Calculated properties

amorphous InZnO_x (In/Zn = 2/1), O atom (neighbours Zn at 2.03 Å (which has 4 O), In at 2.14 Å (5 O), In at 2.25 Å (6 O), In at 2.29 Å (6 O); 2.67 Å from the defect) at an O vacancy (charge 0; the missing O was bonded to 3 In and 1 Zn; nearest metals In at 1.7 Å, In at 2.2 Å, Zn at 2.3 Å, In at 2.7 Å and Zn at 3.4 Å)
functional: r²SCAN with a full core hole
remark: such values missed their lab check; a learned potential made the glass; it may ionize in a larger cell
shift in the O K-edge absorption threshold with respect to the same atom without the defect: 0.02 eV
ΔE_centroid (O K-edge XAS, relative to the same atom without the defect): -0.30 eV

NH₂/H-terminated GaN(101̄0) (one NH₂ per surface Ga, one H per surface N), reaction N-H* + InMe3 → N-InMe2* + CH4 (first ligand exchange), 0.99 nm² supercell
functional: rev-vdW-DF2//r²SCAN+rVV10
remark: r2SCAN+rVV10 missed its lab check on barriers; a lower path may exist
energy barrier relative to the adsorbed reactants: 1.38 eV
barrier height measured from the separated reactants: 0.48 eV
activation barrier for the reverse reaction, starting from the adsorbed products: 1.63 eV
overall Ea (max. rise from any state to a later state, incl. desorption): 1.38 eV

Ge(110) surface with its remaining dangling bonds terminated by H, reaction Ga(C2H5)3(g) → Ga(C2H5)2* + C2H5* (dissociative adsorption) at two bonded surface atoms (bare Ge and bare Ge), 1.36 nm² surface cell
functional: r²SCAN+rVV10
remark: this method missed its lab check on barriers; a lower path may exist
activation barrier relative to the adsorbed state: 0.16 eV
ETS − E(separated reactants): -0.68 eV
reverse reaction barrier: 1.50 eV
ΔE‡_overall, largest rise from any state to a subsequent one: 0.16 eV

near-interface Si dangling bond (back bonds: 2 Si, 1 O) in SiO₂ on Si(001), 1.2 Å into the Si from interface 1, total charge 0, reaction: Si-F + H2O → Si-OH + HF
functional: r²SCAN + transition-state theory with a kT/h prefactor
remark: one path at one site in one model; not checked against measurements
common logarithm of the forward rate coefficient in s⁻¹, with zero-point correction, at 125 °C: -5.1
common logarithm of the forward rate coefficient in s⁻¹, with zero-point correction, at 400 °C: 2.5
log10 of the backward rate constant in s⁻¹, including ZPE correction, at 125 °C: 0.3
log10 of the backward rate constant in s⁻¹, including ZPE correction, at 400 °C: 5.7

SiH₂CH₃* on Si-terminated PtSi(011) (b < a < c) at a preadsorbed Cl coverage of 6.3 nm⁻², surface cell area 1.58 nm²
functional: rev-vdW-DF2
remark: this method missed its lab check on clean surfaces; the surface itself rearranges
formation energy (gas-phase references: CH₄, SiH₄, H₂): 0.00 eV
adsorption energy penalty vs. the clean surface (positive = weaker binding): 0.78 eV

3C-SiC, point defect Te_C, defect charge of +2
functional: PBEsol (partly with r²SCAN force constants) + T-matrix
remark: not checked against measurements; the defect's scattering is probably a little low; a charged defect's resonance can depend on the cell's size
lowest resonance frequency of phonon scattering from scattering phase shifts, sharp and broad resonances alike: 3.8 THz

amorphous GaZnO_x (Ga/Zn = 5/1), O atom (bonded to 2 Ga and 1 Zn; 2.68 Å from the defect) at an O vacancy holding two H (charge 0; as two H on metals; the missing O was bonded to 3 Ga; nearest metals Ga at 1.7 Å, Ga at 1.9 Å, Ga at 2.3 Å, Ga at 3.3 Å and Ga at 3.4 Å)
functional: LAK on r²SCAN geometries
remark: such values missed their lab check; a learned potential made the glass
¹⁷O QCC (C_Q): 5.13 MHz

wurtzite AlN alloyed with Y at 33.3% of the cation sites, (0001) epitaxial film, -3% biaxial strain, alloy modeled by one Al₃₂Y₁₆N₄₈ SQS, polarization reversal of 48 formula units along the lowest path found without constraints
functional: r²SCAN+rVV10
remark: not checked against measurements; the path passes a structure below both polar states
ferroelectric switching energy barrier: 19.9 meV per formula unit

Si₂Ge≡Ge• centre near the SiO₂/relaxed Si₀.₅Ge₀.₅(001) interface, 1.4 Å into the Si0.5Ge0.5 from interface 1, total charge 0, reaction: Ge-Cl + H2O → Ge-OH + HCl
functional: HISS
remark: one path at one site in one model; the climb out of an intermediate well exceeds this barrier; more than one step, with one saddle converged; not checked against measurements
activation energy of the reverse reaction: 0.07 eV

gaseous C5F10O, name: perfluoro(3-methyl-2-butanone)
functional: binary-encounter-Bethe (BEB) theory on G0W0 levels//ωB97X-D3(BJ)
remark: not checked against measurements
Maxwellian electron-impact ionization rate coefficient at Te = 2 eV: 4.2e-17 m³/s
Maxwellian electron-impact ionization rate coefficient at Te = 3 eV: 6.9e-16 m³/s
Maxwellian electron-impact ionization rate coefficient at Te = 5 eV: 8.3e-15 m³/s
Maxwellian electron-impact ionization rate coefficient at Te = 10 eV: 7.2e-14 m³/s

ordered Hf₀.₅Zr₀.₅O₂ (Pc), La_Hf–N_O pair, polar orthorhombic phase, Hf and Zr in alternate (001) planes, charge +1, spin 1/2, on the O site with 2 Hf and 2 Zr at a mean 2.19 Å, about C1 symmetry, nucleus: O with 2 Hf at 2.11 to 2.25 Å and 2 Zr at 2.16 to 2.38 Å, 2.63 Å from the atom with the most spin
functional: HSE06
remark: this charge is never the stable one
principal component of A(¹⁷O) with the smallest absolute value: -0.04 MHz
intermediate-magnitude principal value of the ¹⁷O hyperfine tensor: -0.13 MHz
largest-magnitude principal value of the ¹⁷O hyperfine tensor: -8.72 MHz
core-polarization contribution to the ¹⁷O isotropic hyperfine coupling constant: 2.10 MHz

amorphous InGaZnO4 of low density (5.24 g/cm³), In atom (bonded to 4 O and 1 H; to 5 O without the defect; 1.84 Å from the defect) at an O vacancy holding two H (charge 0; as two H on metals; the missing O was bonded to 1 In, 1 Ga and 1 Zn; nearest metals Ga at 1.7 Å, Zn at 2.0 Å, In at 2.6 Å, Zn at 3.0 Å and In at 3.6 Å)
functional: LAK on r²SCAN geometries
remark: such values missed their lab check, which had only other elements; a learned potential made the glass; includes a lasting rearrangement of the glass
indium-115 quadrupolar coupling C_Q: -172 MHz